r2SCAN molecular dynamics run on fluorinated (-111) surface of monoclinic HfO2 with 18.3 fluorine atoms per square nanometer, one impact of a neutral 50 eV Ne atom, at normal incidence onto a 0 K slab, aimed 0.1 Å from the highest Hf, flight line 0.54 Å from F (height 1.8 Å above the top) and 0.10 Å from Hf (at the top) (remark: one trajectory, not a mean) finished: maximum recoil energy E_r,max of F slab atoms = 28.54 eV